DFT results

Task: estimate the DFT-r2SCAN result for Co4Ni8Zn3Ga [P4/mmm].
Answer: max. atomic moment 1.99 μB, saturation magnetization 0.65 T, unsigned degree of spin polarisation at EF 38 % and energy of the lowest non-ferromagnetic order relative to the ferromagnetic state 78 meV per magnetic atom